Computed values

formula	symmetry	functional	result
SrMg₂SnSi	I4mm	GGA-PBEsol	C44 21.12 GPa; intraband plasma frequency ωp (isotropic average) 3.182 eV; ωp (basal plane) 3.186 eV; unscreened plasma frequency along c 3.175 eV; direction-averaged ρλ 27.12 10⁻¹⁶ Ω m²; ρ0λ within the basal plane 27.90 10⁻¹⁶ Ω m²
Ca₃Ag	P6̄m2	MACE-MPA-0 (machine-learned potential)	C44 10.89 GPa; isotropic Poisson ratio (VRH) 0.349; longitudinal wave velocity of the polycrystalline aggregate 3.409 km/s; aggregate shear-wave velocity VS 1.643 km/s; elastic-constant Debye temperature TD 165.9 K